First-principles data

Q: What does r2SCAN+rVV10 give for 10H-SiC (space group P3m1)?
A: The heat of formation is -0.32 eV/atom.
Measurements on SiC (phase not stated) find a formation enthalpy of -15 kcal/mol (298 K).

Q: What does DD-r2SCANH with spin-orbit coupling give for Bi5O7I (space group Ibca)?
A: The DD-r²SCANH Eg(min. direct) − Eg(fundamental) is 0.12 eV.

Q: What does GGA-PBEsol give for the aluminum molybdenum rhenium nitride Al8Mo11ReN24 (space group Amm2)?
A: The net magnetization is 0.00 μB/atom.

Task: estimate the r²SCAN result for the palladium gallium iridium oxide PdGa2Ir3O12 (space group Cmmm).
Answer: crystal density 8.93 g/cm^3, energy above the lowest-energy combination of other phases -4 meV/atom, cohesive energy 4.77 eV/atom and DOS at the Fermi level 0.11 per eV per atom

Q: What does r²SCAN give for ZnSiO3 ilmenite(0001) (remark: on (0001), next to O and Zn)?
A: The activation barrier Ea for H2(ads) dissociation calculated with the r2SCAN functional is 0.76 eV, the dissociative adsorption barrier of gas-phase H2 (r2SCAN) is 0.63 eV, the energy of dissociatively adsorbed H2 with adjacent fragments, using the r²SCAN functional is 0.01 eV and the energy of the H2 dissociation transition state with the r2SCAN functional is 0.63 eV.

Q: What does r²SCAN give for Ti3AgAu2Al3 (space group Cmcm)?
A: The mean atomic volume is 16.4 Å³ per atom.

Task: estimate the r2SCANh result for Cs8Sn7PoI8O48 (space group P3).
Answer: heat of formation -1.08 eV/atom

Task: estimate the HSE06 result for the barium tin oxide Ba4Sn3O10 (space group I4/mmm).
Answer: calculated smallest direct gap 3.50 eV, calculated band-gap energy (incl. SOC) 3.22 eV, crystal density 6.96 g/cm^3 and energy above the lowest-energy combination of other phases 0 meV/atom

Task: estimate the r²SCAN result for the lithium fluoride LiF (space group P63/mmc).
Answer: K0 77 GPa
Experimentally, LiF (Fm-3m) has a bulk modulus of 67.1 GPa.

Q: What does r²SCAN give for the rubidium copper iodide Rb2CuI3 (space group Pnma)?
A: The shear modulus G is 7 GPa and the Young's modulus (Y) is 18 GPa.

Task: estimate the r²SCAN result for Sc8As4S3 (space group C2/m).
Answer: net magnetization 0.00 μB/atom

Task: estimate the r²SCAN result for Mg3Ti4Co4Cu3Sb7(41-50) (space group R3) (treated as non-magnetic) (remark: may be polar).
Answer: surface energy per unit area 1.42 J m-2

Q: What does a learned potential, on a structure that the potential relaxed and DFT didn't give for Zr7Fe7NiBeSb8 (space group R3m)?
A: The MLIP-relaxed volume (no DFT relaxation) is 18.37 Å³ per atom, the MLIP formation energy (MLIP-relaxed structure, no DFT relaxation) is -0.446 eV/atom and the MLIP energy above competing phases (MLIP-relaxed structure, no DFT relaxation) is 121 meV/atom.

Q: What does r²SCAN give for K15Ga7Al8O28(NH2)F3 (space group P1)?
A: The hole polaron level above the VBM is 2.77 eV and the self-trapping energy of the hole polaron is 1.31 eV.

Q: What does r²SCAN give for half-Heusler ZrNiSn?
A: The crystal density is 7.81 g/cm^3, the energy above the lowest-energy combination of other phases is -204 meV/atom and the cohesive energy is 5.29 eV/atom.
Measurements on ZrNiSn (F-43m) find a density of 7.81 g/cm³ (MgAgAs type, X-ray density, X-ray powder diffraction).

Q: What does r²SCAN give for ordered CoGa0.5Al0.5(331) (space group Fm-3m)?
A: The work function is 4.68 eV.

Task: estimate the r²SCAN result for intermetallic Ni3Pt11 (space group P2/m).
Answer: K0 245 GPa

Task: estimate the r2SCAN+U result for olivine-type CaMnGeO4.
Answer: largest atomic magnetic moment 4.28 μB, μ0M 0.00 T and energetic preference for ferromagnetism over the lowest-lying alternative ordering -4 meV per magnetic atom

Task: estimate the r2SCAN+rVV10 result for the calcium ruthenium oxide CaRuO4 (space group Pbcn).
Answer: shear modulus G 34 GPa and Young's modulus (Y) 91 GPa

Q: What does r²SCAN give for the strontium zinc tin nitride Sr5ZnSn2N2 (space group P4/mmm)?
A: The shear modulus G is 34 GPa and the Young's modulus (Y) is 83 GPa.

Task: estimate the HSE06 result for the gallium chromium oxide GaCrO3 (space group R3c).
Answer: mean atomic volume 9.7 Å³ per atom

Task: estimate the r²SCAN result for the palladium zinc boride Pd9Zn3B (space group P21/c).
Answer: crystal density 10.47 g/cm^3, energy above the lowest-energy combination of other phases 31 meV/atom, cohesive energy 4.04 eV/atom and DOS at the Fermi level 0.33 per eV per atom

Task: estimate the r2SCAN+rVV10 result for the thallium copper vanadium selenide Tl2CuVSe4 (space group C2).
Answer: heat of formation -0.59 eV/atom

Q: What does r2SCAN+rVV10 give for Bi15MoAs8S12 (space group P3m1)?
A: The heat of formation is -0.20 eV/atom.